Calculated properties

1. bare Rh(111) surface, intact adsorbed H2, surface concentration Γ = 1.01 nm⁻²: r2SCAN on r2SCAN+rVV10 geometries (remark: partly dissociated, with a bond stretched by over 18%; at best metastable, as a reacted form is lower) Φ (with adsorbate) 4.97 eV
2. Mo(110), with half a layer of O in threefold hollows (2×1), reacted GaMe3 (split into C2H6Ga (on O) and CH3 (on Mo)), coverage 0.89 per nm²: r2SCAN on r2SCAN+rVV10 geometries (remark: other products may be lower) Φ (with adsorbate) 4.31 eV
3. bare Ru(0001) surface, adsorbed product of the step RuCp2 → Ru(C5H5)* + C5H5*, surface concentration Γ = 0.99 nm⁻²: r2SCAN on r2SCAN+rVV10 geometries (remark: the product may have lower forms) Φ (with adsorbate) 3.83 eV
4. bare Cu(111), intact adsorbed AlEt3, coverage 1.14 per nm²: r2SCAN on r2SCAN+rVV10 geometries Φ (with adsorbate) 4.26 eV
5. clean CoSi₂(111) surface with Si–Co–Si trilayer termination, intact adsorbed TaCl5, surface concentration Γ = 0.91 nm⁻²: r2SCAN on r2SCAN+rVV10 geometries (remark: at best metastable, as a reacted form is lower) Φ (with adsorbate) 5.57 eV
6. bare W(110) surface, reacted HexSH (split into C6H13S (on W) and H (on W)), surface concentration Γ = 0.88 nm⁻²: r2SCAN on r2SCAN+rVV10 geometries (remark: other products may be lower) Φ (with adsorbate) 3.81 eV
7. bare, unpassivated NiSi(010) (space group No. 62, Pnma setting, b shortest), intact adsorbed MgCp2, surface concentration Γ = 0.89 nm⁻²: r2SCAN on r2SCAN+rVV10 geometries (remark: the thin slab distorts; the surface is metastable, as it has a lower form; partly dissociated, with a bond stretched by over 18%; at best metastable, as a reacted form is lower) Φ (with adsorbate) 4.18 eV
8. Ir(111), with a quarter layer of O in fcc hollows (2×2), reacted AlHMe2 (split into CH3Al (on Ir and O), H (on Ir) and CH3 (on O)), coverage 0.98 per nm²: r2SCAN on r2SCAN+rVV10 geometries (remark: other products may be lower) Φ (with adsorbate) 5.02 eV
9. bare Co(0001) surface, reacted PH3 (split into PH2 (on Co) and H (on Co)), surface concentration Γ = 1.19 nm⁻²: r2SCAN on r2SCAN+rVV10 geometries (remark: other products may be lower) Φ (with adsorbate) 4.52 eV
10. clean RuAl(110), intact adsorbed CpH, surface concentration Γ = 1.00 nm⁻²: r2SCAN on r2SCAN+rVV10 geometries Φ (with adsorbate) 4.11 eV
11. clean NiAl(110), reacted SiHCl3 (split into Cl2HSi (on Ni) and Cl (on Al and Ni)), surface concentration Γ = 1.08 nm⁻²: r2SCAN on r2SCAN+rVV10 geometries (remark: other products may be lower) Φ (with adsorbate) 4.86 eV